According to r2SCAN, La2Pd15Ag2 (R-3m, rhombohedral) has a crystal density of 10.53 g/cm3, a decomposition energy ΔEd (compound minus competing phases) of 15 meV atom⁻¹, a cohesive energy per atom of 4.33 eV/atom and a D(EF) of 0.99 per eV per atom.
According to r2SCAN, brezinaite (Cr3S4) (C2/m) has a crystal density of 4.03 g/cm3, a decomposition energy ΔEd (compound minus competing phases) of -11 meV atom⁻¹, a cohesive energy per atom of 4.20 eV/atom and a D(EF) of 0.19 per eV per atom. Measurements on it find a density of 4.12 g/cm³ (brezinaite, calculated from X-ray cell).
At the r2SCAN level, Ti2MoIn (P4/mmm, tetragonal) shows a crystal density of 7.32 g/cm3, a decomposition energy ΔEd (compound minus competing phases) of -87 meV atom⁻¹, a cohesive energy per atom of 4.64 eV/atom and a D(EF) of 0.66 per eV per atom.
According to r2SCAN, Nb3Fe20B6 (Fm-3m) has a crystal density of 7.77 g/cm3, a decomposition energy ΔEd (compound minus competing phases) of 83 meV atom⁻¹, a cohesive energy per atom of 5.33 eV/atom and a D(EF) of 0.54 per eV per atom.
According to r2SCAN, Zn2SnSe4 (I-4, tetragonal) has a crystal density of 5.23 g/cm3, a decomposition energy ΔEd (compound minus competing phases) of 22 meV atom⁻¹ and a cohesive energy per atom of 2.97 eV/atom.
According to r2SCAN, CaMoN2 (P63/mmc, hexagonal) has a crystal density of 6.07 g/cm3 and a cohesive energy per atom of 5.41 eV/atom.
At the r2SCAN level, PaZrTc2 (P21/m, monoclinic) shows a crystal density of 11.30 g/cm3, a decomposition energy ΔEd (compound minus competing phases) of 143 meV atom⁻¹, a cohesive energy per atom of 6.40 eV/atom and a D(EF) of 0.71 per eV per atom.
According to r2SCAN, Zn3In2O6 (R3m) has a crystal density of 6.19 g/cm3, a decomposition energy ΔEd (compound minus competing phases) of 84 meV atom⁻¹ and a cohesive energy per atom of 4.04 eV/atom.